Calculated properties

Q: What does AM05 give for $\mathrm{Sn_{Sb}}$ (site 1 of 3) in Al$_6$P$_2$AsSb$_3$ (space group P3m1) (site fraction 1/12) (remark: doubtful: the moment doesn't fit the electron count, so bands are partly filled on this k-mesh)?
A: The net spin moment of the cell is 0.556 μB and the largest spin moment on one atom is 0.149 μB.